DFT results

- H/Si(001)-(2×1) with rebonded SB-type steps, reaction Si2H6(g) + H* → SiH3* + SiH4(g) (exchange with a surface group; the molecule's Si atom gives one of its own H atoms to the leaving group, and takes the surface's) at a surface Si atom that is rebonded to a step, 4.73 nm² surface cell: rev-vdW-DF2//r²SCAN+rVV10 (remark: not checked against measurements) ΔE‡ (from the adsorbed state) 1.75 eV, ETS − E(separated reactants) 1.35 eV, Ea,rev (from adsorbed products) 1.88 eV, overall reaction barrier, maximum energy rise from any state to a subsequent state, including product desorption 1.75 eV
- second intermediate in the aqueous cleavage of the Si-N bond of Si(OSi(OH)3)(OH)2-NHSiH3 (a cluster model of nitride with silica on it) by water, 3 further explicit waters, in pure water, associative path; at this point: adduct: ωB97M-V/SMD//B3LYP-D4 WBI(Si–N_leaving) 0.39, IAO partial charge of the central Si 1.86 e, IAO partial charge of the leaving nitrogen atom -0.93 e
- CH2C(O)CHCC* → CH2CCHCC* + O* on the Sc/Si-terminated ScSi(010) surface (lattice constants c < a < b): rev-vdW-DF2 breaking C-O bond distance at the TS 1.80 Å, TS imaginary mode frequency with a frozen slab (absolute value) 417 cm^-1, transition-state net Bader charge of the adsorbate -4.02 e, E_ZPE(TS) − E_ZPE(IS) -0.10 eV
- orthorhombic La2Ni2Zn [No. 71], r2SCAN-optimized geometry with lattice parameters a < b < c: PBEsol + Boltzmann transport with a constant mean free path (remark: the same calculation in r2SCAN missed its lab check; a component's sign depends on the scattering that is assumed) ordinary low-field Hall coefficient RH for B ∥ a at 295 K (negative for electrons) -4.14 ×10⁻¹⁰ m³/C, ordinary Hall effect (OHE) coefficient in a weak b-axis magnetic field at 295 K (negative for electrons) 2.91 ×10⁻¹⁰ m³/C, ordinary Hall coefficient R0 in the low-field limit (T = 295 K, H ∥ c, negative for electrons) 1.33 ×10⁻¹⁰ m³/C, ordinary Hall effect (OHE) coefficient averaged over orientations at 295 K (weak field, negative for electrons) 0.034 ×10⁻¹⁰ m³/C
- In-Ga-Zn oxide (amorphous, 3:1:1 metal atomic ratio), O atom (bonded to 4 In; 3.61 Å from the defect) at an O vacancy holding two H (charge +2; as one H on metal and a hydroxyl; the missing O was bonded to 2 In and 2 Zn; nearest metals In at 2.0 Å, Zn at 2.2 Å, In at 2.4 Å, Zn at 2.7 Å and Zn at 3.1 Å): LAK on r²SCAN geometries (remark: such values missed their lab check; a learned potential made the glass) electric quadrupole coupling constant C_Q of the O-17 nucleus 1.94 MHz
- wurtzite GaN with 16.7% Zn and 16.7% Zr on the cation sublattice, (0001)-oriented film at +2% biaxial strain, single Ga32Zn8Zr8N48 special quasirandom structure: LDA (remark: not checked against measurements) static dielectric constant perpendicular to c at fixed strain 12.15, c-axis static dielectric constant, strain-clamped 17.49
- CHCHCHCCH* → CHCCH* + C2H2* on Si-terminated TaSi2(10-12): harmonic transition-state theory on optB88-vdW//rev-vdW-DF2 (remark: the same calculation in rev-vdW-DF2 missed its lab check on barriers; the surface itself rearranges) base-10 logarithm of the per-site reverse rate constant in s⁻¹ at 300 °C and unit coverages 0.9
- tetragonal (P42/nmc) ZrO2 with Pb on 3.12% of the cation sites and compensating vacancies on 1.56% of the O sites, stress-free, one quasi-random Zr31PbO63 cell: r²SCAN+rVV10 density (ρ) 6.207 g cm⁻³, effective polar phonon frequency 199 cm^-1
- Si28B24N54C8H10 model of amorphous SiBCN with 8 at.% hydrogen, reaction B-C + HF → B-F + H-C of one molecule with one B-C bond, at one 1.64 Å bond picked for a low product, with the attacked B bonded to 1 N and 2 C, and the leaving C to 2 B and 2 Si at angles of 91°, 117° and 121° to the bond: r²SCAN+rVV10 (remark: this method missed its lab check on reaction energies; the glass is a bond-switching model; this glass's gap and easiest reactions may be those of defects; the molecule splits at another bond first) energy change on reaction, starting from the free gas and the gas-free glass (negative when favoured) -2.40 eV
- α-Al2O3 [R-3c], interstitial As, charge +3, no free-carrier scattering, 1e20 defects/cm³: HSE06 (partly with r²SCAN force constants) + T-matrix and Boltzmann transport (remark: the same calculation in r2SCAN missed its lab check on dopants that give free carriers; the defect's scattering is probably a little low) mean phonon-defect scattering rate τ⁻¹ at 2 THz from the force-constant perturbation VK alone 1.5 ns⁻¹, mean phonon-defect scattering rate τ⁻¹ at 3 THz from the force-constant perturbation VK alone 8.1 ns⁻¹, mean phonon-defect scattering rate τ⁻¹ at 4 THz from the force-constant perturbation VK alone 33 ns⁻¹, mean phonon-defect scattering rate τ⁻¹ at 6 THz from the force-constant perturbation VK alone 330 ns⁻¹, mean phonon-defect scattering rate τ⁻¹ at 8 THz from the force-constant perturbation VK alone 320 ns⁻¹, mean phonon-defect scattering rate τ⁻¹ at 12 THz from the force-constant perturbation VK alone 290 ns⁻¹
- ZnO (wurtzite, P6_3mc), σ = 0: PBEsol (remark: not checked against measurements) vL along c at constant D 6.37 km s⁻¹
- atomic F adsorbed on hydroxylated hexagonal La2O3(0001), with 10.0 OH per nm², coverage of 0.83 × 10¹⁴ cm⁻²: ωB97M-V//r²SCAN+rVV10 (remark: not checked against measurements; one of several forms of this termination; the surface is metastable, as it has a lower form) Ead (negative values indicate attraction to the surface) -3.16 eV, adsorption energy using one-half the total energy of free F2 as the zero -2.34 eV
- amorphous InGaZnO4 (cooled at 270 K/ps), In atom (bonded to 6 O at 2.13 to 2.33 Å), defect-free, quenched sample 7: LAK on r²SCAN geometries (remark: such values missed their lab check, which had only other elements; a learned potential made the glass) ¹¹⁵In quadrupolar coupling constant C_Q -181 MHz
- alpha-quartz silicon(IV) oxide, Pd on the Si site (Pd_Si), ground-state structure at each charge state q: HSE06 (remark: the supercell may bias an open shell's anisotropy; not checked against measurements) dE_f/dε_∥ ((001) biaxial strain, tension positive, charge state -1, EF = E_VBM) -74 meV/%, rate of change of the formation energy with uniaxial-stress tensile strain along [100], q = -1, Fermi energy at the valence band edge, lowest value over orientations -48 meV/%, strain coefficient of the formation energy (tension positive) for uniaxial loading along [100] with free lateral relaxation, most positive over orientations, charge -1, Fermi level at EV -11 meV/%
- clean tungsten (110) surface, HfI4 adsorbed on a full inhibitor layer of bis(dimethylamino)dimethylsilane (bound by SiMe2(NMe2)2 → SiC4H12N* + C2H6N*; 1.3 per nm²), at a gas pressure of 10 Pa, in a 1.48 nm² simulation cell: transition-state theory on optB88-vdW//r²SCAN+rVV10 (remark: not checked against measurements; it binds more strongly between the inhibitors; with estimated vibrations) common logarithm of the fraction of sites occupied by the intact molecule at equilibrium at 250 °C, disregarding reactions -8.3
- gaseous BCl(NMe2), name: chloro(dimethylamido)boron: ωB97X-D3(BJ) R_B–Cl 1.758 Å, R_B–N 1.379 Å, ∠Cl–B–N 126 degrees
- B substituting for one Si atom at a depth of 2.5 Å in Ni/Si-terminated NiSi(111), axis convention b < a < c: r²SCAN+rVV10 on rescaled rev-vdW-DF2 geometries (remark: the same calculation in rev-vdW-DF2 missed its lab check on pure metals) formation energy of substitutional B at the Si site relative to BH3(g) − 3/2 H2(g) and Si(s) 0.30 eV, E_seg (vs. equivalent site 4.9 Å deep, negative when this site is preferred) -0.05 eV
- Si-O bond-breaking step in wet etching of SiO2 (modeled by the Si(OH)3-OSiH3 cluster) by liquid water, 1 further explicit water, in pure water, associative path: r²SCAN-D4/SMD//B3LYP-D4 (remark: this method missed its lab check) Gibbs free energy of the reactant complex relative to the separated reactants at 25 °C 9.6 kJ/mol, free energy of the Si–O bond-forming transition state TS1 relative to the isolated reactants at 25 °C 95.4 kJ/mol, Gibbs free energy change for forming the intermediate adduct from the separated reactants at 25 °C 85.8 kJ/mol, G(TS2) − ΣG(isolated reactants) for Si–O bond breaking with 2 H transfers at 25 °C 100.1 kJ/mol, Gibbs free energy of the product complex relative to the separated reactants at 25 °C 24.8 kJ/mol
- gas-phase ion-pair formation e⁻ + SiCl2(py) → SiCl2⁻ + pyridine⁺ + e⁻, py: pyridine: r²SCAN-D4//ωB97X-D3(BJ) (remark: not checked against measurements) thermodynamic threshold (T = 0 K) 8.55 eV
- In-Ga-Zn oxide (amorphous, 1:2:1 metal atomic ratio), O atom (bonded to 1 In, 1 Ga and 1 Zn; 2.85 Å from the defect) at interstitial H (charge +1; as a hydroxyl; nearest metals Zn at 2.3 Å, Ga at 2.5 Å, In at 2.7 Å, Zn at 2.8 Å and Ga at 3.0 Å): r2SCAN (remark: such values missed their lab check; a learned potential made the glass; includes a lasting rearrangement of the glass) electric quadrupole coupling constant C_Q of the O-17 nucleus 5.53 MHz, η (EFG) 0.41
- an extra Pb atom in hydrogenated amorphous silicon carbonitride (SiCN:H) with 39% H, charge 0, mean over cells: r2SCAN (remark: the glass is a bond-switching model; charge or spin leaves the guest in some cells; an electronic state is unsure) Bader net charge qB of Pb at the top of the migration barrier 0.76 e, net spin moment at the migration saddle point 0 μB, nearest-neighbor distance of Pb at the transition state of migration 2.13 Å, strain energy of the amorphous host at the migration saddle point 3.76 eV
- the aqueous reaction H2O + SiH(OH)(GeH3)2 → Si(OH)2(GeH3)2 + H2, undissociated molecules at 1 mol/L in pure water, no explicit solvent: r²SCAN-D4/SMD//B3LYP-D4 (remark: checked against only a few measurements) reaction free energy at 25 °C -79.2 kJ/mol
- cubic Rh (metallic rhodium) [No. 225], fully relaxed (001)[100] shear deformation: PBEsol Cauchy shear stress at 15.8% shear strain 20.8 GPa, Cauchy shear stress at 17.5% shear strain 19.6 GPa
- clean TiN(100), (1-ethyl-1,4-cyclohexadiene)(ethylbenzene)ruthenium adsorbed on a full inhibitor layer of butanethiol (bound by BuSH → C4H9S* + ½ H2; 5.6 per nm²), less one molecule per cell,, 1.78 nm² supercell: transition-state theory on r²SCAN+rVV10 (remark: not checked against measurements; the reference layer relaxed to a lower form; with estimated vibrations) log10 of the first-order rate constant for molecular desorption in s⁻¹ at 150 °C 12.9